First-principles data

r²SCAN ΔSCF on r²SCAN+rVV10 geometries gives a surface Hf atom (bonded to 6 O, and to N of the adsorbate; 0.8 Å below the adsorbate-free surface's top heavy atom; one of 2 alike) beside intact adsorbed SiH2(NHtBu)2 on pristine monoclinic HfO2(-111) (adsorbate coverage of 0.76 per nm²) (remark: its lab check passed, but had no case like this; its calibration, in a metal, may not carry over; at best metastable, as a reacted form is lower; less sure for a transition metal in a compound) an E_B(Hf 4f7/2) (adsorbate-free surface E_vac = 0, calibrated to one experimental line) of 21.53 eV.
r²SCAN+rVV10 gives the band of the skeletal bend at Mo bonded to three N and O (mixed with the Mo-N stretch of N bonded to C and Mo; skeletal bend at C bonded to three C and N; the higher in wavenumber of 2 such; one mode per cell) at the reacting site after the step O-H* + Mo(NtBu)2(NMe2)2 → O-Mo(NtBu)2(NMe2)* + HNMe2 on α-cristobalite SiO2(101) with 4.9 single silanols per nm² (1.6 nm² cell) (remark: such values missed their lab check in r2SCAN+rVV10; the product may have lower forms) a ν̃_harm of 641 cm^-1 and a harmonic freq. (deuterated, H → D) of 604 cm^-1.
binary-encounter-Bethe (BEB) theory on G0W0 levels//ωB97X-D3(BJ) predicts that gaseous MgFCl (name: chlorofluoromagnesium) (remark: not checked against measurements) has a Maxwellian EII rate coefficient at kT_e = 2 eV of 1.1e-16 m³/s, a Maxwellian EII rate coefficient at kT_e = 3 eV of 1.2e-15 m³/s, a Maxwellian EII rate coefficient at kT_e = 5 eV of 8.7e-15 m³/s and a Maxwellian EII rate coefficient at kT_e = 10 eV of 4.8e-14 m³/s.
G0W0@ωB97X-D3(BJ)//ωB97X-D3(BJ) predicts that gaseous ZnMe(NHtBu) (name: (tert-butylamido)(methyl)zinc) (remark: not checked against measurements) has a negative of the energy of occupied level 8 relative to vacuum, counted from the highest, degenerate levels grouped of 13.5 eV, a negative of the energy of occupied level 9 relative to vacuum, counted from the highest, degenerate levels grouped of 13.7 eV, a negative of the energy of occupied level 10 relative to vacuum, counted from the highest, degenerate levels grouped of 14.0 eV, a negative of the energy of occupied level 11 relative to vacuum, counted from the highest, degenerate levels grouped of 15.0 eV, a negative of the energy of occupied level 12 relative to vacuum, counted from the highest, degenerate levels grouped of 15.1 eV and a negative of the energy of occupied level 13 relative to vacuum, counted from the highest, degenerate levels grouped of 15.6 eV.
r²SCAN+rVV10 gives the band of the N-H stretch of weakly hydrogen-bonded NH bonded to two Si (3 modes per cell) at the reacting site before the step N-H* + HfI4 → N-HfI3* + HI on β-Si3N4(0001) surface terminated with 6.0 NH2 and 6.0 NH per nm² (supercell cross-section 1.5 nm²) a mean bond length ⟨r⟩ of the stretching bonds of 1.021 Å, a Cartesian harmonic force constant k coupling the two atoms along their bond of 38.1 eV/Å² and a hydrogen-bonded H···N separation of 2.24 Å.
r²SCAN predicts that an O atom (neighbours Zn at 1.93 Å (which has 4 O), Zn at 1.93 Å (4 O), Zn at 1.93 Å (4 O); 3.76 Å from the defect) at an O vacancy holding one H (charge +1; as H on metal; the missing O was bonded to 1 Ga and 2 Zn; nearest metals Ga at 1.7 Å, Zn at 1.9 Å, Zn at 2.1 Å, Ga at 3.2 Å and Zn at 3.2 Å) in amorphous Ga-Zn oxide (Ga:Zn = 1:5) (remark: such values missed their lab check; a learned potential made the glass) has a NQCC C_Q for ¹⁷O of 5.11 MHz and a η_Q of 0.62.
r²SCAN-D4/SMD//B3LYP-D4 predicts that the cleavage of the In–As bond by aqueous OH⁻ in the In(OH)2(H2O)-AsH2 cluster model of InAs (4 additional explicit water molecules, 1 M etchant, hydrolysis) (remark: this method missed its lab check; the metal has fewer neighbors than in many solids, so may react far more easily than its film; the metal may hold too few waters; ωB97M-V's barriers on metals are below measured ones) has a ΔG‡(25 °C, largest rise from reactants or any earlier minimum) of 102.2 kJ mol⁻¹ and a log10(k_Eyring/s⁻¹) per bond at 25 °C with 1 mol/L etchant of -5.1.
RPBE//rev-vdW-DF2 gives O3 adsorbed on Ir(211) precovered with 1.6 (MeCp) per nm² (1.82 nm² cell) (remark: the same calculation in rev-vdW-DF2 missed its lab check on clean surfaces; includes a transfer of charge that depends on the cell, and is probably overstated; an adsorbed state may be short-lived; only a state on top of the layer, and a chemisorbed one may have been missed; it may split as it lands) a chemisorption or physisorption energy (negative if bound) of -0.47 eV.
RPBE//r²SCAN+rVV10 predicts that the removal of one surface atom as GeF4(g) on clean (110) surface of rutile-phase GeO2 following HF adsorption to a coverage of 3.7 molecules/nm² (1.07 nm^2 surface supercell) (remark: not checked against measurements; an upper bound; sensitive to the slab's thickness) has a lowest removal energy found among the sites, with any ligands supplied by the surface of 2.96 eV.
r²SCAN+rVV10 gives a loss peak (mostly the umbrella of CH3 bonded to C; the lower in wavenumber of 2 such) in the infrared difference spectrum (after less before, reacting groups only, field normal to the surface, 20 cm-1 line width) of the step Et* → CH2=CH2* + H* (earlier: Et is adsorbed alone) on bare Mo(110) surface (supercell cross-section 1.1 nm²) (remark: such values missed their lab check in r2SCAN+rVV10; the product may have lower forms) a ν̃_harm of 1418 cm^-1.
GGA-PBEsol gives randomly distributed O interstitials in Si2V [P6222, no. 180] (concentration of 12.2 per 100 lattice sites, magnetic moments initialized parallel) (remark: the interstitials may not be on their most stable site) a Fermi-level DOS per atom of 0.45 states/(eV atom).
rev-vdW-DF2 gives Co(Me-amd)2 adsorbed on Si-terminated CoSi2(111) precovered with 5.4 CH3 per nm² (1.49 nm² cell, Me-amd: N,N'-dimethylacetamidinate) (remark: this method missed its lab check on clean surfaces; the surface itself rearranges; an adsorbed state may be short-lived) a chemisorption or physisorption energy (negative if bound) of -2.83 eV and a change in E_ads with respect to the pristine surface (positive = less strongly bound) of 1.27 eV.
HISS predicts that Ni on Al's site in alpha-Al2O3 [R-3c] (net spin 2 μB at charge -1 and 1 μB at charge -2) (remark: this method missed its lab check) has a (−/2−) defect level above the top of the valence band of 7.63 eV and a (−/2−) defect level below the bottom of the conduction band of 1.81 eV.
rev-vdW-DF2 predicts that the band of the antisymmetric Si-Cl stretch of Cl bonded to Si (2 modes per cell) at the reacting site after the step SiHCl3(g) → SiCl3* + H* (at the two atoms of one dimer (bare Si and bare Ge)) on clean Si(001)-2×1 (2.4 nm² cell) (remark: not checked against measurements; the product may have lower forms) has an IR intensity per cell with the field normal to the surface of 44 km/mol.
LDA on r²SCAN+rVV10 geometries predicts that a free-standing (100) film of 6 cation layers cut from polar orthorhombic (Pca21) Hf0.5Zr0.5O2 (polar axis c, Hf and Zr in alternate planes, 1×2 cell, bare, doped with 2 Dy for Hf and 1 O vacancy per 51 Å² cell, dopants in the second cation layer at the face with the lower vacuum level before doping) (remark: the same calculation in r2SCAN+rVV10 missed its lab check; the doped film is only metastable; the doped film is only metastable with the dopants in the middle; includes a rearrangement of a face with the dopants in the middle) has a Dy segregation energy from the middle of the slab, negative values favourable of -0.090 eV per Dy.
DD-PBE0 predicts that an extra H₂O molecule, whole or dissociated into two OH groups, in amorphous Ga-Zn oxide (Ga:Zn = 1:2) (remark: a learned potential made the glass; not checked against measurements, and a related check on crystals missed) has a spread (standard deviation) across near-void sites of the two-hydroxyl energy relative to the whole molecule of 0.25 eV.
r²SCAN with semicore states predicts that a Zn atom (bonded to 4 O at 1.91 to 2.06 Å) in amorphous In-Ga-Zn-O (In:Ga:Zn = 4:1:1) (non-defective cell, melt-quench realization 6) (remark: such values missed their lab check; a learned potential made the glass) has a ⁶⁷Zn quadrupolar coupling constant C_Q of -20.0 MHz.
r²SCAN+rVV10 predicts that the reaction 1/2 I2(g) → I(surface) on Au(100) + 11.9 I/nm² (adsorbed on the bare surface) (1.34 nm^2 surface supercell) (remark: this method missed its lab check; a lower structure may exist; a rebuilt layer, which a real surface needn't reach) has a coverage-averaged reaction energy, 0 → this coverage of -0.87 eV and a coverage-averaged reaction energy, 8.9 nm⁻² → this coverage of -0.49 eV.
GGA-PBEsol gives S at the (10-13)[1-210] symmetric tilt grain boundary in hcp Ru (one solute atom per 0.67 nm²) (remark: only its sign in r2SCAN was checked against measurements) a free-surface minus interface segregation energy per solute atom (Rice-Wang, negative = embrittling), with the most stable site on either fracture surface of -3.44 eV.
r²SCAN ΔSCF gives a Zn atom (neighbours O at 1.96, 2.00, 2.18 and 2.29 Å; H at 1.57 Å; nearest metal Ga at 2.94 Å; 1.57 Å from the defect) at interstitial H (charge -1; as H on metal; nearest metals Zn at 1.6 Å, In at 2.0 Å, In at 2.7 Å, Ga at 3.1 Å and In at 3.4 Å) in amorphous In-Ga-Zn-O (In:Ga:Zn = 3:1:1) (remark: not checked against measurements; a learned potential made the glass; usually not the lowest form at this charge; without the cell's charged background, about 0.2 eV higher per unit of positive charge) a core-electron binding energy shift ΔCEBE of Zn 2p from the Zn mean in the defect-free film of 0.07 eV.
rev-vdW-DF2 predicts that the reaction CHCC* → CH* + C2* on Al/Cu-terminated θ-CuAl2(101) (remark: the surface itself rearranges) has a length of the breaking C-C bond at the TS of 2.09 Å, an imaginary frequency of the transition state (magnitude, rigid slab) of 267 cm^-1, a q_Bader(ads) at the TS of -3.67 e and a ZPVE correction to the forward barrier height of -0.07 eV.
r²SCAN predicts that substitutional N on the O site complexed with substitutional N on the O site in monoclinic O2Zr [P21/c, no. 14] (charge +2, at a 3-fold site of O, C1 symmetry, local vibrational mode: the only one, mainly a stretch of N-N) (remark: the ground state's spin is unsure) has a fractional contribution of one of the defect's two nitrogen atoms to the kinetic energy of the mode of 0.50 and an E_kin(atom)/E_kin(mode) for the other of the two N atoms in the defect of 0.50.
HSE06-D3(BJ)//r²SCAN+rVV10 predicts that the reaction Hf* + 4 F* + Zn(C2H5)2(g) → Hf vacancy + HfF3(C2H5)(g) + ZnF(C2H5)(g) at a top Hf atom (originally bonded to 6 F) on amorphous HfOF2 (1.39 nm² cell) (remark: r2SCAN+rVV10 missed its lab check on which materials etch; one site of one small amorphous model) has an overall reaction energy, normalised to the number of atoms removed of 3.56 eV.
r²SCAN+rVV10 with HSE06 band edges + a hydrogenic model with r²SCAN's band mass gives substitutional Se on the Sb site in ordered AlSb0.75As0.25 [P-43m, no. 215] (alloy with ordered site occupancies, growth conditions best suited to forming the defect, μ_Se − μ_Se(elemental) = -1.65 eV, μ_Sb − μ_Sb(elemental) = -0.48 eV) (remark: not checked against measurements) a defect formation energy ΔH_D,q (q = 0, E_F = E_V) of 1.07 eV.